{"formula": "amorphous HfO2 with 6.7 F per nm²", "case": "surface Hf atom (bonded to 5 O and F, and to F of the adsorbate; 3.2 Å below the adsorbate-free surface's top heavy atom) beside reacted F2 (split into 2 × F (on Hf)), coverage 0.84 per nm²", "xc": "HSE06 ΔSCF on r2SCAN+rVV10 geometries", "remark": "its lab check passed, but had no case like this; one small patch, and a learned potential made the glass; the surface is metastable, as it has a lower form; its calibration, in a metal, may not carry over; other products may be lower; less sure for a transition metal in a compound", "binding energy E_b of the hafnium 4f7/2 level with respect to the vacuum level of the surface without adsorbates (calibrated to one measured line) [eV]": 22.23}